DFT results

Q: What does r2SCAN ΔSCF on r2SCAN+rVV10 geometries give for a surface O atom (bonded to 2 Hf, and to Si of the adsorbate; 2.8 Å below the adsorbate-free surface's top heavy atom) beside intact adsorbed SiF4 on amorphous HfO₂ surface at a coverage of 6.7 F atoms per nm² (coverage 0.84 per nm²) (remark: its lab check passed, but had no case like this; one small patch, and a learned potential made the glass; the surface is metastable, as it has a lower form; a bond of the surface opens)?
A: The O 1s binding energy (referenced to the vacuum level of the adsorbate-free surface, calibrated to one measured line) is 536.59 eV, the O 1s BE shift from the substrate signal is 0.96 eV, the initial-state term of ΔE_B(O 1s) relative to the substrate line is 0.24 eV and the screening component of the substrate-referenced oxygen 1s binding-energy shift is 0.72 eV.